First-principles data

AM05 predicts that Cd4ZnSeTe4 (space group R3m) has a calculated band-gap energy of 0.52 eV. DFT (PBEsol) predicts that ordered Mg<sub>0.125</sub>Zn<sub>0.875</sub>O (space group Cm) has a formation energy of -1.64 eV per atom. r²SCAN+D3(BJ) gives TiHf<sub>2</sub>Te<sub>6</sub> (space group C2/m) (-2% biaxial strain in the (100) plane) a calculated band-gap energy of 0.00 eV. hybrid DFT (HSE06) predicts that Al<sub>3</sub>In<sub>2</sub>Sc<sub>2</sub>N<sub>7</sub> (space group Cm) has a calculated E<sub>g</sub>^dir of 3.446 eV.